First-principles data

Formula, Symmetry, lab value, Theory, Result
YAlO3, Pnma, -, r2SCAN+rVV10, conduction-band density of states effective mass 3.42 mₑ; hole density-of-states effective mass 3.32 mₑ; smallest splitting between the lowest and next conduction bands near the conduction band minimum 0.10 eV; electron effective mass in the lightest direction 1.10 mₑ; largest principal value of the conduction-band effective mass tensor 4.33 mₑ; energy of the lowest opposite-spin conduction state above the conduction band minimum 0.00 eV
Al2SnO5, Cmcm, -, "a calculation of effective masses (r2SCAN on HSE06's structure, without spin-orbit coupling)", conduction-band density of states effective mass 0.41 mₑ; hole density-of-states effective mass 9.98 mₑ; ⟨mh*⟩ 2.76 mₑ; smallest splitting between the lowest and next conduction bands near the conduction band minimum 1.38 eV; electron effective mass in the lightest direction 0.36 mₑ; largest principal value of the conduction-band effective mass tensor 0.49 mₑ
Li4Hf3S8, "R-3m, #166", -, r2SCAN+rVV10, conduction-band density of states effective mass 1.87 mₑ; hole density-of-states effective mass 2.41 mₑ; smallest splitting between the lowest and next conduction bands near the conduction band minimum 0.00 eV; electron effective mass in the lightest direction 0.46 mₑ; largest principal value of the conduction-band effective mass tensor 0.89 mₑ; energy of the lowest opposite-spin conduction state above the conduction band minimum 0.00 eV
inverse spinel zinc orthostannate, "Imma, #74", Zn2SnO4 (Fd-3m): electron mass = 0.23 m_e, r2SCAN+rVV10, conduction-band density of states effective mass 0.24 mₑ; hole density-of-states effective mass 6.10 mₑ; smallest splitting between the lowest and next conduction bands near the conduction band minimum 3.32 eV; electron effective mass in the lightest direction 0.25 mₑ; largest principal value of the conduction-band effective mass tensor 0.25 mₑ; energy of the lowest opposite-spin conduction state above the conduction band minimum 0.00 eV
BaCdPF, P4/nmm, -, "r2SCAN+rVV10, without spin-orbit coupling, at 300 K", conduction-band density of states effective mass 0.39 mₑ; hole density-of-states effective mass 2.74 mₑ
hexagonal lithium iodide, -, -, r2SCAN+rVV10, conduction-band density of states effective mass 0.35 mₑ; hole density-of-states effective mass 3.00 mₑ; smallest splitting between the lowest and next conduction bands near the conduction band minimum 1.07 eV; electron effective mass in the lightest direction 0.35 mₑ; largest principal value of the conduction-band effective mass tensor 0.36 mₑ; energy of the lowest opposite-spin conduction state above the conduction band minimum 0.00 eV
melilite-type Ca2ZnSi2O7, -, -, r2SCAN+rVV10, conduction-band density of states effective mass 0.48 mₑ; hole density-of-states effective mass 4.27 mₑ; smallest splitting between the lowest and next conduction bands near the conduction band minimum 1.58 eV; electron effective mass in the lightest direction 0.46 mₑ; largest principal value of the conduction-band effective mass tensor 0.55 mₑ; energy of the lowest opposite-spin conduction state above the conduction band minimum 0.00 eV
alpha-manganese molybdate, -, -, "r2SCAN+U+rVV10, without spin-orbit coupling, at 300 K", conduction-band density of states effective mass 6.55 mₑ; hole density-of-states effective mass 4.89 mₑ